Calculations on Sn at a substitutional site in Nb (space group Im-3m, No. 229) with DFT-r2SCAN yield a relaxation volume in a 216-site supercell of 2.9 Å^3, a distance from the point-defect atom to the closest niobium atom of 2.94 Å and a Q_Bader(Sn), defect atom of -0.93 e.

With DFT-r2SCAN, we obtain for the antiphase boundary on (110) in GaNi (space group Pm-3m, No. 221) (with a shift of 1/2[1-11], after sliding sideways from the ideal structure) (remark: this method missed its lab check) a planar fault energy of 222 mJ/m².

Calculations on the Σ11 (113)[1-10] symmetric tilt grain boundary in fcc Cu (pulled along its normal at 0 K with the lateral lattice held, 22-site bicrystal 2.5 Å across at its narrowest with boundaries 12 Å apart, 450 eV cutoff) with RPBE (remark: not checked against measurements; usually a few % past an instability) yield an ideal strength in tension, taken as the highest normal stress of 17.0 GPa.

With RPBE on r2SCAN+rVV10 geometries, we obtain for single Nb atom on unsupported graphene with a six-carbon hole (one ring) functionalized with F, one per rim atom on all 6 rim atoms (remark: the same calculation in r2SCAN+rVV10 missed its lab check; a lower state that displaces an atom of the sheet isn't counted) a binding strength at the deepest site, measured from the isolated atom (positive if bound) of 1.14 eV and an energy relative to an adatom on the pristine sheet at its deepest site of -0.41 eV.

With B2GP-PLYP-D3(BJ)//ωB97X-D3(BJ), we obtain for the gas-phase dissociative ionization e⁻ + InMe3(thf) → InMe3⁺ + THF + 2 e⁻ (thf: tetrahydrofuran) (remark: not checked against measurements) a thermodynamic threshold (T = 0 K) of 8.58 eV.

With scalar-relativistic LDA, we obtain for an isolated pair of neutral Ca and Ba atoms (lowest electronic state found, classical scattering by the repulsive part of the potential, by centre-of-mass energy) (remark: not checked against measurements) a momentum transfer cross-section σ_mt at a collision energy of 100 eV of 5.01 Å² and a momentum transfer cross-section σ_mt at a collision energy of 300 eV of 2.95 Å².

With LC-ωPBE-D3(BJ)/SMD//B3LYP-D4, we obtain for the aqueous cleavage of the Si-O bond of SiF-O at a corner of the cage Si4O6, whose other corners bear H (a cluster model of SiO2) by H3PO4 (3 further explicit waters, etchant at 1 mol/L, associative path) (remark: this method missed its lab check) a Gibbs free energy of association of the separated reactants into the reactant complex at 25 °C of 29.5 kJ mol⁻¹, a Gibbs free energy change at 25 °C from the separated reactants to transition state 1 (Si-O bond-forming step) of 36.7 kJ mol⁻¹, a free energy of intermediate 1 (adduct) at 25 °C with respect to the separated reactants of 21.4 kJ mol⁻¹, a ΔG_TS2 relative to the free reactants (Si-O bond forming, T = 25 °C) of 30.0 kJ mol⁻¹, a second-intermediate free energy referenced to the free reactants (adduct, 25 °C) of 6.3 kJ mol⁻¹ and a Gibbs free energy change for forming the third intermediate (adduct) from the isolated reactants at 25 °C of 15.2 kJ mol⁻¹.

With RPBE-D3//r2SCAN+rVV10, we obtain for HNMe2 adsorbed on bare wurtzite ZnO(10-10) (coverage 0.75 per nm², intact) an E_ads (negative for stable adsorption) of -1.70 eV.

With DFT-r2SCAN, we obtain for an O atom (bonded to 4 Zn; 2.43 Å from the defect) at an O vacancy (charge +2; the missing O was bonded to 1 In, 1 Ga and 2 Zn; nearest metals Zn at 1.8 Å, In at 2.3 Å, Zn at 2.5 Å, Zn at 3.0 Å and Ga at 3.1 Å) in amorphous In-Ga-Zn oxide (In:Ga:Zn = 1:1:2) (remark: such values missed their lab check; a learned potential made the glass; includes a lasting rearrangement of the glass) a NQCC C_Q for ¹⁷O of 2.78 MHz and an asymmetry parameter η of the electric field gradient tensor of 0.76.

With r2SCAN with spin–orbit coupling, we obtain for Li2AuTl (space group F-43m) (r2SCAN structure) (remark: the lattice has imaginary phonons at 295 K in one or more functionals) a ballistic conductance per unit area across the (001) plane of 0.691 ×10¹⁵ S/m², a ballistic conductance per unit area across the (110) plane of 0.683 ×10¹⁵ S/m² and a ballistic conductance per unit area across the (111) plane of 0.699 ×10¹⁵ S/m².

With transition-state theory on rev-vdW-DF2//r2SCAN+rVV10, we obtain for the reaction MoCl5 → MoCl4* + Cl* at a full inhibitor layer of dichlorodimethylsilane (bound by SiMe2Cl2 + H* → SiC2H6Cl* + HCl; 3.6 per nm²), less one molecule per cell, on a-Al2O3 with a surface OH coverage of 7.2 per nm² (1.11 nm² cell, gas at 10 Pa) (remark: not checked against measurements; one patch of a glass that a learned potential made; the slab has a lower form; with estimated vibrations) a log10 of the rate constant from the adsorbed state in s⁻¹ at 400 °C of 0.3.

With DFT-HSE06, we obtain for CaPt5 (space group P6/mmm, No. 191) (r2SCAN structure) a ρ₀λ product along a (constant mean free path approximation) of 14.1 ×10⁻¹⁶ Ω m², a product of bulk resistivity and electron mean free path for current along c, with constant mean free path of 8.26 ×10⁻¹⁶ Ω m² and a resistivity-mean free path product ρλ in the constant-λ approximation (from the orientationally averaged conductivity) of 11.4 ×10⁻¹⁶ Ω m².

Calculations on polar orthorhombic (Pca21) Hf0.5Zr0.5O2 with La on 12.5% of the cation sites, Ge on 6.25% of the cation sites and compensating vacancies on 3.12% of the O sites (stress-free, one quasi-random Hf13Zr13La4Ge2O62 cell, single domain, axis 1 the long one and 3 along the polarization as counted from fluorite) with DFT (LDA) (remark: not checked against measurements; the polar phase is strongly distorted) yield an e33 of -0.38 C m⁻², an e31 of 0.31 C m⁻², an e32 of -0.21 C m⁻², an e15 of 0.47 C m⁻² and an e24 of 1.16 C m⁻².

Calculations on the reaction Mo(NtBu)2(NMe2)2 → Mo(NtBu)2(NMe2)* + NMe2* (Mo(NtBu)2(NMe2)2 = bis(tert-butylimido)bis(dimethylamido)molybdenum) on clean (111) facet of Pt (1.07 nm² cell) with r2SCAN+rVV10 (remark: its electronic state is in doubt; the saddle may be that of another motion) yield a Bader charge of the reacting Mo atom at the transition state of 2.01 e and a Bader charge of the reacting N atom at the transition state of -0.95 e.

Calculations on dissociative electron attachment to gas-phase CoCl2(OH2) producing CoCl2⁻ and H2O with PBE0-D3(BJ)//ωB97X-D3(BJ) (remark: not checked against measurements) yield a thermodynamic threshold (T = 0 K) of -1.73 eV.

Calculations on a surface O atom (bonded to H and Hf, and to Hf of the adsorbate; donating an H bond to O; level with the adsorbate-free surface's top heavy atom) beside intact adsorbed Hf(NMe2)4 on amorphous HfO2 surface at a coverage of 6.7 OH per nm² (coverage 0.84 per nm²) with r2SCAN on r2SCAN+rVV10 geometries (remark: one small patch, and a learned potential made the glass; at best metastable, as a reacted form is lower; a bond of the surface opens) yield an initial-state Bader charge of O (no core hole) of -1.35 e and an O Bader charge (core-hole state, incl. hole charge) of -0.82 e.

Calculations on one CH4 molecule in hydrogen-free silicon oxycarbide glass with 9 atomic percent carbon (simulated as Si42C10O64) (at one cell's lowest site, centred 3.35 Å from the nearest atom of the undisturbed glass, closest contact H to O 3.01 Å) with PBE0-D3(BJ) on r2SCAN+rVV10 geometries (remark: not checked against measurements; the glass is a bond-switching model) yield a solution energy E_sol (gas-phase reference, negative = bound) of -0.37 eV.

Calculations on rock salt-type AlN:Mg,Ti (4.17% Mg, 4.17% Ti, relative to all cations) (stress-free, one quasi-random Al44Mg2Ti2N48 cell) with r2SCAN+rVV10 (remark: this method missed its lab check) yield an energy relative to the wurtzite-type (B4) structure of 254.9 meV per formula unit.

Calculations on the reaction Ru(PhEt)(Et-chd) → Ru(PhEt)* + Et-chd* (Ru(PhEt)(Et-chd) = (1-ethyl-1,4-cyclohexadiene)(ethylbenzene)ruthenium) at a full inhibitor layer of bis(dimethylamino)dimethylsilane (bound by SiMe2(NMe2)2 → SiC4H12N* + C2H6N*; 1.1 per nm²) on bare TiN(100) surface (1.78 nm² cell, gas at 10 Pa) with transition-state theory on rev-vdW-DF2//r2SCAN+rVV10 (remark: not checked against measurements; a spectator ligand has slipped on or left its metal; a structure isn't fully relaxed; from a constrained structure, not a true saddle; its electronic state is in doubt; with estimated vibrations) yield an Arrhenius activation energy at 250 °C, relative to the adsorbed state of 2.88 eV and a log10 of the rate constant from the adsorbed state in s⁻¹ at 250 °C of -13.9.

With r2SCAN+rVV10, we obtain for polar o-ZrO2 with 6.25% of the cations replaced by Ti (clamped to the polar phase's (001) plane at 0% biaxial strain, in its own lowest orientation, one quasi-random Zr30Ti2O64 cell) a mean net Bader charge of Ti of 2.35 e, a mean net Bader charge of Zr of 2.69 e and a mean net Bader charge of O of -1.33 e.

Calculations on one Ne atom in amorphous organosilicate dielectric (SiCOH) averaging 0.33 methyl groups per silicon atom (simulated as Si30C10O55H30) (at one cell's bottleneck, in a ring of 13 Si and 13 O atoms, centred 1.55 Å from the nearest atom of the undisturbed glass, closest contact Ne to H 2.25 Å, at the transition state) with r2SCAN+rVV10 (remark: the glass is a bond-switching model) yield a highest harmonic vibrational wavenumber of the guest in the rigid glass of 170 cm-1 and a 2nd highest harmonic vibrational wavenumber of the guest in the rigid glass of 120 cm-1.

Calculations on HCHO on the (110) surface of tungsten with detailed balance with unit sticking on r2SCAN+rVV10//rev-vdW-DF2 (remark: the same calculation in rev-vdW-DF2 missed its lab check on binding energies) yield a log10(k_des/s⁻¹) at 200 °C of -12.6, a log10(k_des/s⁻¹) at 300 °C of -7.4 and a log10(k_des/s⁻¹) at 400 °C of -3.8.

With B3LYP-D4/C-PCM, we obtain for the first intermediate in the aqueous cleavage of the Si-O bond of Si(OSiH3)2(OH)-OSiH3 (a cluster model of SiO2) by acid hydrolysis with H3O⁺ (3 further explicit waters, etchant at 1 mol/L, associative path; at this point: adduct) an internuclear distance of the scissile Si–O bond to the leaving group of 1.707 Å.

Calculations on monoclinic (P21/c) ZrO2 with Ca on 3.12% of the cation sites, compensating vacancies on 1.56% of the O sites and uncompensated vacancies on 1.56% of the O sites (stress-free, one quasi-random Zr31CaO62 cell) with r2SCAN+rVV10 (remark: not checked against measurements) yield a mean static dielectric constant at fixed strain of 19.7, a tr(ε_∞)/3 of 5.03, a minimum principal value of the static relative permittivity tensor at fixed strain of 16.2, a middle eigenvalue of the static dielectric tensor at fixed strain of 20.7 and a largest principal static dielectric constant at fixed strain of 22.1.

Calculations on single Ga atom on freestanding 1H-NbS2 monolayer with one S vacancy in the top S layer (where it lands from below) with rev-vdW-DF2 yield a Bader effective charge of Ga, positive for electron loss of 0.65 e, a Hirshfeld atomic spin moment, Ga of 0.00 Bohr magnetons, a net spin magnetization of 0 Bohr magnetons, a minimum Ga–S distance of 2.65 Å and a minimum Ga–Nb distance of 3.36 Å.

Calculations on Si on Al's site next to a vacancy of N in wurtzite AlN (space group P63mc) (charge 0, atom: Si with 3 N at 1.82 to 1.85 Å, part of the defect) with HSE06 ΔSCF on r2SCAN geometries (remark: such values missed their lab check; the frozen core may make Si's shifts 10 to 20% too large) yield a Si 2p core-level shift with respect to Si_Al in the +1 charge state of -2.23 eV.

Calculations on calcium-doped Hf0.5Zr0.5O2 in the polar Pca2_1 phase, Ca on 3.12% of cation sites with compensating V_O on 1.56% of O sites ((111) film at +1% biaxial strain, one quasi-random Zr16Hf15CaO63 cell, uniform polarization reversal with oxygen crossing the cation planes, through Pbcm) with HSE06 on r2SCAN+rVV10 geometries (remark: not checked against measurements) yield a polarization reversal barrier of 179.9 meV per formula unit.

Calculations on gaseous SiEtF (name: ethylfluorosilicon) with CCSD(T)//ωB97X-D3(BJ) (remark: not checked against measurements) yield a first vertical ionization energy of 8.94 eV, an adiabatic ionization energy of 8.60 eV, a VEA of 0.29 eV and a VDE of the anion of 0.57 eV.

Calculations on rock salt-type AlN:Ca,V (16.7% Ca, 8.33% V, relative to all cations) (stress-free, one quasi-random Al36Ca8V4N48 cell) with HSE06 on r2SCAN+rVV10 geometries (remark: this method missed its lab check) yield a computed electronic band gap (counting any defect levels) of 1.93 eV.

With DFT-HSE06, we obtain for polar orthorhombic (Pca21) ZrO2 with Ni on 3.12% of the cation sites and compensating vacancies on 1.56% of the O sites (stress-free, one quasi-random Zr31NiO63 cell, single domain, axis 1 the long one and 3 along the polarization as counted from fluorite) (remark: not checked against measurements) an elastic tensor component C44 of 83 GPa, an elastic tensor component C55 of 74 GPa and an elastic tensor component C66 of 110 GPa.

Calculations on gaseous Mo(CO)3(NH3) (name: amminetricarbonylmolybdenum) with r2SCAN-D4//ωB97X-D3(BJ) (remark: not checked against measurements) yield a first vertical ionization energy of 7.54 eV, an adiabatic ionization energy of 7.37 eV, a VEA of 0.77 eV, an electron affinity (adiabatic) of 0.89 eV and a VDE of the anion of 0.93 eV.

With HSE06-D3(BJ)//r2SCAN+rVV10, we obtain for the reaction SiH2* → SiH* + H* (decomposition of an adsorbed fragment; the group's H moves to a surface Ge atom that is bonded to its site) bridging neighbouring atoms of two dimers in one row (Ge and Ge) on otherwise clean Ge(001)-2×1 with an in-plane strain of +1.5% (2.64 nm² cell) (remark: not checked against measurements; a state with two lone dangling bonds may have a lower, spin-polarized form) a reaction energy of 0.29 eV.